PBEsol + Landauer transport run on interstitial oxygen at the asymmetric 48.9° Σ51 boundary (1 -4 0)/(-10 -2 7) in body-centred cubic molybdenum, rank 76 among 121 sites, lowest MLIP energy first, solute density 0.81 nm⁻² (remark: the same calculation in r2SCAN missed its lab check on pure metals' clean boundaries; the solute changed the boundary's structure) finished: RA_doped − RA_clean = -0.033 fΩ m², RA product = 0.949 fΩ m², 1 − T̄ for electrons incident from the (1 -4 0) grain (T̄ = mean transmission probability) = 55.5 %, 1 − T̄ for electrons incident from the (-10 -2 7) grain (T̄ = mean transmission probability) = 53.2 %, conductance per area from the Landauer formula = 0.5723 ×10¹⁵ S/m²
LAK + Landauer transport run on nitrogen at the symmetric [1-10] tilt boundary Σ3 (112) of fcc copper, at interstitial sites, 3.19 atoms nm⁻² of solute (remark: the same calculation in r2SCAN missed its lab check on pure metals' clean boundaries; may not be converged) finished: RA_doped − RA_clean = 0.53 fΩ m², RA product = 0.639 fΩ m², mean reflection coefficient for electrons = 41.8 %, conductance per area from the Landauer formula = 0.6542 ×10¹⁵ S/m²
LAK + Landauer transport run on interstitial F at the asymmetric 70° grain boundary (10 -6 -4 1)/(8 -6 -2 -9) in hcp Ru, site ranked 3 of 79 from the most stable by a learned potential, 0.99 solute atoms per nm² (remark: the same calculation in r2SCAN missed its lab check on pure metals' clean boundaries) finished: RA_doped − RA_clean = 0.023 fΩ m², RA product = 0.788 fΩ m², 1 − T̄ for electrons incident from the (10 -6 -4 1) grain (T̄ = mean transmission probability) = 52.6 %, 1 − T̄ for electrons incident from the (8 -6 -2 -9) grain (T̄ = mean transmission probability) = 58.3 %, conductance per area from the Landauer formula = 0.7038 ×10¹⁵ S/m²
LAK + Landauer transport run on W segregated at the fcc Ir Σ5 (310)[001] symmetric tilt GB, substitutional at Ir site, 4.28 solute atoms/nm² (remark: the same calculation in r2SCAN missed its lab check on pure metals' clean boundaries; may not be converged) finished: RA_doped − RA_clean = 0.193 fΩ m², RA product = 1.01 fΩ m², mean reflection coefficient for electrons = 67.1 %, conductance per area from the Landauer formula = 0.6629 ×10¹⁵ S/m²
PBEsol + Landauer transport run on W segregated at the fcc Rh Σ5 (310)[001] symmetric tilt GB, substitutional at Rh site, 1.09 solute atoms/nm² (remark: the same calculation in r2SCAN missed its lab check on pure metals' clean boundaries; may not be converged) finished: RA_doped − RA_clean = 0.029 fΩ m², RA product = 0.572 fΩ m², mean reflection coefficient for electrons = 57.4 %, conductance per area from the Landauer formula = 1.003 ×10¹⁵ S/m²
r²SCAN + Landauer transport run on Mo occupying Ru sites at a symmetric tilt boundary in CsCl-type RuAl (Σ = 5, boundary plane (310), tilt axis [001]), segregant areal density 1.18 nm^-2 (remark: this method missed its lab check on pure metals' clean boundaries; may not be converged) finished: RA_doped − RA_clean = 0.060 fΩ m², RA product = 2.45 fΩ m², mean reflection coefficient for electrons = 76.2 %, conductance per area from the Landauer formula = 0.3111 ×10¹⁵ S/m²
PBEsol + Landauer transport run on Ti-substituted (112)[1-10] STGB (Mo site) of C11b MoSi₂, segregant areal density 1.22 nm^-2 (remark: the same calculation in r2SCAN missed its lab check on pure metals' clean boundaries; may not be converged; sensitive to the cell, as the crystal has few channels) finished: RA_doped − RA_clean = 14.5 fΩ m², RA product = 28.2 fΩ m², mean reflection coefficient for electrons = 80.3 %, conductance per area from the Landauer formula = 0.02848 ×10¹⁵ S/m²
LAK + Landauer transport run on interstitial C at the (011) twin boundary in MnP-type NiSi, 1.51 solute atoms per nm² (remark: the same calculation in r2SCAN missed its lab check on pure metals' clean boundaries; may not be converged) finished: RA_doped − RA_clean = -0.2 fΩ m², RA product = 1.69 fΩ m², mean reflection coefficient for electrons = 48.6 %, conductance per area from the Landauer formula = 0.2876 ×10¹⁵ S/m²
r²SCAN + Landauer transport run on NiAl (CsCl structure) Σ3 (112)[1-10] STGB containing Mg substituted for Al, segregant areal density 1.24 nm^-2 (remark: this method missed its lab check on pure metals' clean boundaries; may not be converged) finished: RA_doped − RA_clean = 0.010 fΩ m², RA product = 0.300 fΩ m², mean reflection coefficient for electrons = 23.9 %, conductance per area from the Landauer formula = 0.7969 ×10¹⁵ S/m²
PBEsol + Landauer transport run on S substituting for Si at the Σ5 (310)[001] symmetric tilt grain boundary in fluorite CoSi2, segregant areal density 1.12 nm^-2 (remark: the same calculation in r2SCAN missed its lab check on pure metals' clean boundaries; a lower structure may exist; may not be converged) finished: RA_doped − RA_clean = 0.23 fΩ m², RA product = 2.45 fΩ m², mean reflection coefficient for electrons = 66.5 %, conductance per area from the Landauer formula = 0.2710 ×10¹⁵ S/m²
PBEsol + Landauer transport run on nitrogen incorporated interstitially at the boundary between (131) twins in the C54 phase of TiSi₂, 2.74 solutes/nm², a < b < c setting (remark: the same calculation in r2SCAN missed its lab check on pure metals' clean boundaries; may not be converged) finished: RA_doped − RA_clean = 0.14 fΩ m², RA product = 2.06 fΩ m², mean reflection coefficient for electrons = 56.2 %, conductance per area from the Landauer formula = 0.2726 ×10¹⁵ S/m²
r²SCAN + Landauer transport run on Mg substituting for Cu at the (101)[010] symmetric tilt grain boundary in θ-CuAl2, 4.34 solute atoms per nm² (remark: this method missed its lab check on pure metals' clean boundaries; a lower structure of the clean boundary exists; the solute changed the boundary's structure; may not be converged) finished: RA_doped − RA_clean = 0.146 fΩ m², RA product = 0.815 fΩ m², mean reflection coefficient for electrons = 44.3 %, conductance per area from the Landauer formula = 0.5441 ×10¹⁵ S/m²